DFT results

GaInPAs [C2, No. 5] (C2 ordering) was studied in LDA, where its energy relative to the I212121 ordering equals 1.403 meV per atom.